Calculated properties

substrate-free HfO2 film with a thickness of 8 cation layers, cut parallel to the (010) plane of the polar Pca21 crystal, bulk P ∥ c, clean slab by HSE06 on r2SCAN+rVV10 geometries (remark: not checked against measurements; the k-mesh can miss a band edge) → average bulk-based EA of the two surfaces 2.39 eV
m-Hf0.5Zr0.5O2 (110) slab in vacuum (P21/c, 8 cation layers), Hf and Zr on alternate atomic planes, top and bottom surfaces each with 1 O exchanged for 1 NH per 38 Å² cell by one-shot HSE06 on r2SCAN+rVV10 orbitals and geometries (remark: not checked against measurements; sensitive to the arrangement of H; the k-mesh can miss a band edge) → E_EA from the bulk CB edge on the high-vacuum-level side of the film 1.11 eV, bulk-referenced electron affinity (lower-vacuum-level side) 1.06 eV
a free-standing (011) film of 8 cation layers cut from polar orthorhombic (Pca21) ZrO2, polar axis c, with 2 × (O replaced by 2 F) on each face per 38 Å² cell by r2SCAN+rVV10 (remark: not checked against measurements; it may have no barrier to the lower form; only metastable; the k-mesh can miss a band edge) → electron affinity from the bulk CBM at the positive polar surface 4.42 eV, electron affinity (EA) based on the bulk conduction band edge, on the face with negative polarisation charge 5.88 eV